At the r2SCAN meta-GGA level, K3VO2(SO4)2 (space group P21) shows a volume of 16.1 Å³ per atom.